Task: estimate the GGA-PBEsol result for CoCuP (#216).
Answer: formation enthalpy -0.27 eV per atom